## SiHCl$_{3}$ on dehydrated amorphous SiO$_{2}$ with strained, exposed Si and 1.4 free OH/nm², coverage 0.69 per nm², reacted: split into SiCl3 (on O) and H (on Si), 1 Si-H bond opened
rev-vdW-DF2//r2SCAN+rVV10 results
remark: the same calculation in r2SCAN+rVV10 missed its lab check; one small patch, and a learned potential made the glass; the surface is metastable, as it has a lower form; other products may be lower
reactive adsorption energy E$_{ads}$ vs. gas-phase adsorbate (more negative = stronger binding): -1.60 eV

## SiCl$_{2}$ adsorbed on H-terminated Si(100)-(2×1) with one H per dimer atom, coverage 0.85 per nm², reacted: its Si on 2 Si, inserted into a surface bond, and in the surface 1 Si-Si bond opened
HSE06-D3//r2SCAN+rVV10 results
remark: not checked against measurements; other products may be lower
reactive adsorption energy E$_{ads}$ vs. gas-phase adsorbate (more negative = stronger binding): -1.16 eV